With optB86b-vdW, we obtain for tetragonal PtPdAgGa (space group P4mm) a ΔH$_f$ of -0.41 eV per atom.
With HSE06, we obtain for tetragonal Ba$_2$ZnF$_6$ (space group I4/mmm) (-1% biaxial strain parallel to (110)) a computed energy band gap of 7.21 eV.
Calculations on rhombohedral MgZn$_6$S$_7$ (space group R3m) with PBEsol yield a computed E$_g$^dir of 2.154 eV.
With SCAN+rVV10, we obtain for LaPdIn4Ga2 (space group P4/mmm) a DOS within ~0.2 eV of E$_F$ of 0.276 states/eV per atom.